With DFT-r2SCAN, we obtain for an O atom (bonded to 1 Ga and 2 Zn; 2.69 Å from the defect) at an O vacancy (charge 0; the missing O was bonded to 2 Ga and 1 Zn; nearest metals Ga at 1.3 Å, Ga at 1.5 Å, Zn at 2.6 Å, Zn at 3.1 Å and Zn at 3.1 Å) in amorphous gallium zinc oxide with an atomic Ga:Zn ratio of 1:5 (remark: not checked against measurements; a learned potential made the glass; with the core hole its sign may differ) an O 1s binding energy shift without final-state effects, relative to the O average in the defect-free film of 0.16 eV and a change in the atom's initial-state O 1s binding energy on introducing the defect of 0.29 eV. With DFT-r2SCAN, we obtain for bulk ZnSe (F-43m) in which 3.12% of the selenium sites are occupied by phosphorus (impurity density 6.9×10²⁰ cm⁻³) (neutral dopants in a periodic supercell, undoped r2SCAN lattice parameters, without SOC) (remark: not checked against measurements) an εv − εF of 0.122 eV and a conduction band minimum relative to the Fermi level of 1.928 eV. With transition-state theory on PBEsol, we obtain for a single Mn atom adsorbed on Ti(0001) at a biaxial strain of −3% (remark: not checked against measurements; the search for paths was incomplete; the adatom is metastable, as it's lower once it enters or rearranges the surface; probably depends on the cell's size; functionals disagree on its spin; the clean slab's structure differs between functionals) a single-path hopping rate in the most favorable direction at 25 °C of 1e+10 s⁻¹, a single-path hopping rate in the most favorable direction at 100 °C of 3.7e+10 s⁻¹ and a single-path hopping rate in the most favorable direction at 250 °C of 1.6e+11 s⁻¹. Calculations on substitutional P on an In site near the Al2O3/InP(001) interface with In-terminated InP (3.0 Å from interface 1 toward the InP bulk, top cation-terminated (001) InP/Al2O3 boundary, bonds to 4 P) with DFT-r2SCAN (remark: one site in one model; one charge is only metastable; includes a wider rearrangement of the stack; not converged with the cell's size; the same calculation in HSE06 missed its lab check) yield a thermodynamic charge-state transition energy (+1/0) from the valence band top of InP of -0.03 eV. Calculations on the reaction Ga-O + HBr → Ga-Br + H-O of one molecule with one Ga-O bond in amorphous phase of Ga2O3 (3 typical bonds, averaged) with PBE0-D3(BJ) on r²SCAN+rVV10 geometries (remark: the same calculation in r2SCAN+rVV10 missed its lab check on reaction energies; a learned potential made the glass; the search is unsure in glasses with a metal; many such bonds gave no path; at some sites the attacked bond doesn't fully break; at some sites it includes a lasting rearrangement of the glass) yield a ΔrE relative to the infinitely separated molecule and glass, negative if exoergic of 1.34 eV. Calculations on the aqueous cleavage of the Si-Si bond of Si(OH)3-Si(SiH3)2GeH3 (a cluster model of SiGe) by F⁻ (3 further explicit waters, etchant at 1 mol/L, associative path) with ωB97M-V/SMD//B3LYP-D4 (remark: this method missed its lab check) yield an electronic energy change from the isolated reactants to the product complex of -138.0 kJ mol⁻¹. Calculations on the V(N)–Hf(Al) pair in wurtzite AlN (total spin moment of 2 μB in the 0 charge state and 1 μB in the -1 charge state) with DD-r²SCAN yield a mass-weighted displacement ΔQ between charge states 0 and -1 of 1.26 amu^½ Å and a largest single-atom relaxation between charge states 0 and -1 of 0.10 Å. With LAK with a full core hole on r²SCAN geometries, we obtain for the O atom (of those within 4 Å) whose 1s level changes most at an O vacancy (charge +2) in amorphous In-Ga-Zn-O (In:Ga:Zn = 2:1:3) (remark: such values missed their lab check; a learned potential made the glass; some sites include a lasting rearrangement of the glass) a spectral center of mass of the oxygen K-edge XAS within 528–548 eV, after 1 eV broadening and alignment to the measured ZnO peak, mean over the 5 oxygen sites whose bonded neighbors are 1 indium, 1 gallium and 2 zinc of 538.55 eV, a centroid of the O K-edge X-ray absorption spectrum from 528 to 548 eV, broadened by 1 eV, aligned to the experimental peak of ZnO and averaged over the 7 O sites coordinated by 1 In and 3 Zn of 538.36 eV, a mean shift of the O K-edge absorption onset relative to the same atom in the defect-free structure (30 sites) of -0.20 eV, an O K-edge XANES onset shift vs. the same atom without the defect (min of 30 sites) of -1.30 eV, a highest value over 30 sites of the oxygen K-edge X-ray absorption onset shift, referenced to the same atom without the defect of 0.41 eV and a spread (1 s.d.) of the X-ray absorption onset shift at the oxygen K edge among 30 sites of 0.37 eV. Calculations on a Ti atom (bonded to 1 C at 2.09 Å and 5 N at 2.10 to 2.17 Å; bonded to the added C; 2.3 Å into the electrode from the electrode's outer plane that the polarization points towards) at C on N's site (1.1 Å into the electrode from the electrode's outer plane that the polarization points towards) in a stack of TiN(111)/orthorhombic Hf0.5Zr0.5O2/TiN(111) stack with 5.6 additional O atoms per nm² with LAK ΔSCF on r²SCAN geometries (remark: atoms' shifts narrowly missed their lab check; one small model of the interface; the oxide has a head-to-head domain wall) yield a Ti 2p core-level shift (CLS) referenced to the same atom in the defect-free cell of -0.07 eV. With optB88-vdW on rev-vdW-DF2 geometries, we obtain for an ordered monolayer of the carboxylic acid C12H22O2 (R-COOH → RCOO* + H*, R = undec-10-enyl, H* on a surface anion) on clean anatase TiO2(101) surface (remark: not checked against measurements; a small difference, which magnifies errors) a ΔE per added molecule (2.58 → 3.45 molecules/nm², ΔE < 0 favorable) of -2.7 eV and a ΔE per added molecule (3.45 → 5.17 molecules/nm², ΔE < 0 favorable) of -2.3 eV. With RPBE//r²SCAN+rVV10, we obtain for the reaction RuCp2 → Ru(C5H5)* + C5H5* (dissociative adsorption) on O(2×2)/Pt(111) with O at a quarter of a monolayer in fcc sites (cell cross-section 1.07 nm² parallel to the surface) (remark: r2SCAN+rVV10 missed its lab check on barriers; a lower path may exist; its electronic state is in doubt) an Ea, largest rise from a local minimum to a saddle point of 1.59 eV and a reverse reaction barrier, largest minimum-to-saddle-point rise of 0.34 eV. With ωB97X-D3(BJ), we obtain for the abstraction Si(OCH3)4(g) + O(g) → Si(OCH2)(OCH3)3(g) + OH(g) a molar reaction entropy ΔrS at T = 298 K and p = 1 bar of 38.3 J/(mol K) and a zero-point vibrational energy contribution to the heat of reaction of -15.6 kJ mol⁻¹. With HSE06 (partly with r²SCAN force constants) + T-matrix, we obtain for the point defect Se(O) in rhombohedral zinc indium gallium oxide ZnInGaO4 (space group R3m, #160) (neutral defect at the Ga1Zn3-coordinated O site, ordered configuration) (remark: not checked against measurements; the real, disordered material conducts heat much less well) a f_res,min from the phonon scattering phase shifts, sharp or broad resonance of 2.2 THz. Calculations on a near-interfacial H_i defect in the SiO2-on-4H-SiC(11-20) structure (depth 1.5 Å in 4H-SiC (interface 1), coordination 1C+1Si for q = +1, 2Si for q = -1) with DFT-HSE06 (remark: one site in one model) yield a net spin polarization N↑ − N↓ in charge state -1 of 0.00 μ_B, a length of the shortest bond formed by the H atom, with Si, charge state -1 of 1.676 Å and an atomic charge of H in the intrinsic atomic orbital basis, charge state -1 of -0.29 e. With rev-vdW-DF2, we obtain for solid Mn(C3HF4)(CO)5 (C3HF4 has SMILES FC(F)=[C-]C(F)F) (4 formula units per primitive cell of the P21/c molecular crystal) (remark: this method missed its lab check on differences between like compounds; this functional's sublimation energies depend on the pseudopotentials) a static-lattice sublimation energy of 82.3 kJ mol⁻¹, a subl. enthalpy (298 K) of 77.2 kJ mol⁻¹, a cohesive energy of the crystal relative to unrelaxed molecules of 84.7 kJ mol⁻¹ and a ΔE_relax (isolated molecule, crystal geometry → optimized geometry) of -2.4 kJ mol⁻¹. Calculations on a C atom (in C8H13Pt; bonded to 3 H and Pt; C-Pt 2.06 Å) of reacted Pt(MeCp)Me3 (split into C8H13Pt (on Ge and Si) and CH3 (on Si)) on clean Si0.5Ge0.5(100)-p(2×2) with buckled dimers (adsorbed at a surface density of 0.82 × 10¹⁴ per cm²) with PBEsol ΔSCF on r²SCAN+rVV10 geometries (remark: its lab check passed, but had no case like this; one random arrangement of the alloy; other products may be lower) yield a C 1s core-level binding energy (CLBE, from the surface's pre-adsorption vacuum level, aligned to one measured peak) of 289.00 eV. With DFT-HSE06, we obtain for an H interstitial defect near the SiO2–GaN(1-100) interface (0.1 Å inside a-SiO2 from interface 1, coordinated by 1 O (q = +1) or 1 Si (q = -1)) (remark: one site in one model; the H stays a proton, with its electrons on the stack's own atoms; this method missed its lab check) an isotropic hyperfine coupling constant A_iso of the 29Si nucleus with the most spin density, charge state 0 of -882.5 MHz. Calculations on the H-transfer step from adsorbed SiHF2 to the Rh(100) surface, SiHF2* → SiF2* + H* with harmonic transition-state theory on rev-vdW-DF2 (remark: this method missed its lab check on barriers; no saddle was found on the path) yield a lg(k_fwd/s⁻¹) at 200 °C of 13.0, a lg(k_fwd/s⁻¹) at 300 °C of 13.1, a lg(k_fwd/s⁻¹) at 400 °C of 13.1 and a log10(k_rev/s⁻¹) at 300 °C, per site at unit coverages of 3.5. With rev-vdW-DF2, we obtain for the reaction AlH2(EtCp)* → AlH2* + (EtCp)* on Al-terminated Ni2Al3(10-11) (remark: this method puts whole depositions too far uphill; an adsorbate's ring lies on the surface, and has nearly left its metal) a ΔE_rxn (species adsorbed separately) of -0.54 eV. With r²SCAN+rVV10, we obtain for the etch step (*O)SiF2(CH3) + H2O(g) → *OH + SiF2(CH3)(OH)(g) (H2O breaking the last Si-O back bond) on OH-terminated SiO2(101) (α-cristobalite, single silanols, 4.9 OH nm⁻²) (computational cell spanning 1.63 nm² in the surface plane) (remark: charges from the smooth valence density) a Bader charge QB (reacting Si, TS) of 3.13 e and a Bader charge QB (reacting H, TS) of 0.66 e. With DFT-r2SCAN, we obtain for interstitial chlorine diffusion in tetragonal tungsten silicide WSi2 (space group I4/mmm, #139) (2D migration within the (001) plane, highest saddle point, Cl with 2 Si + 3 W neighbours, host Si relaxed off-site) a shortest Cl-Si interatomic distance of 2.10 Å, a shortest Cl-W interatomic distance of 2.16 Å, a Cl–vacancy distance (vacancy on the nearest ideal Si site) of 1.44 Å and a Cl jump distance of 1.18 Å. Calculations on gaseous AlMe2(CF3) (name: dimethyl(trifluoromethyl)aluminium) with binary-encounter-Bethe (BEB) theory on Hartree-Fock orbitals with an ωB97M-V threshold (remark: this method missed its lab check) yield a maximum total electron-impact ionization cross section of 12.5 Å². Calculations on an O atom (bonded to 2 Ga and 2 Zn; 3.11 Å from the defect) at interstitial H (charge +1; as a hydroxyl; nearest metals Ga at 2.3 Å, Zn at 2.4 Å, Ga at 2.5 Å, Ga at 2.5 Å and Zn at 2.6 Å) in amorphous gallium zinc oxide with an atomic Ga:Zn ratio of 2:1 with LAK on r²SCAN geometries (remark: such values missed their lab check; a learned potential made the glass) yield a ¹⁷O C_Q of 1.97 MHz. With DD-PBE0 on HSE06 geometries, we obtain for the Zr(Hf)–Ta(Hf) pair in monoclinic HfO2 (charge -1, spin 1, about C1 symmetry, nucleus: Zr with 7 O at 2.06 to 2.29 Å, part of the defect, 3.33 Å from the atom with the most spin) (remark: hardly checked against measurements for such a metal; the isotropic part lacks core polarization) a ⁹¹Zr anisotropic hyperfine coupling constant b (A∥ = a + 2b) of 0.96 MHz.